First-principles data

[r2SCAN] InBiO3 (Pna21, No. 33): lattice thermal conductivity along the a axis at room temperature from the Boltzmann transport equation with r2SCAN = 3.35 W m⁻¹ K⁻¹, BTE-calculated b-direction phonon thermal conductivity κ_ph at room temperature in r2SCAN = 2.98 W m⁻¹ K⁻¹, κ_L along c at room temperature (r2SCAN-BTE) = 2.82 W m⁻¹ K⁻¹, κ-weighted median phonon MFP (r2SCAN, BTE, 300 K) = 47.7 nm, mean κ_lat at room temperature with no phonon–isotope scattering (r2SCAN phonon BTE) = 3.05 W m⁻¹ K⁻¹, Γ_4ph/Γ_total of heat-carrying phonons at room temperature (r2SCAN, BTE) = 12.0 %
[r2SCAN+rVV10] Mg2VN3 (Cmc21): lattice thermal conductivity along the a axis at room temperature from the Boltzmann transport equation with r2SCAN = 30.82 W m⁻¹ K⁻¹, BTE-calculated b-direction phonon thermal conductivity κ_ph at room temperature in r2SCAN = 36.67 W m⁻¹ K⁻¹, κ_L along c at room temperature (r2SCAN-BTE) = 38.06 W m⁻¹ K⁻¹, κ-weighted median phonon MFP (r2SCAN, BTE, 300 K) = 86.8 nm, mean κ_lat at room temperature with no phonon–isotope scattering (r2SCAN phonon BTE) = 36.16 W m⁻¹ K⁻¹, Γ_4ph/Γ_total of heat-carrying phonons at room temperature (r2SCAN, BTE) = 3.2 %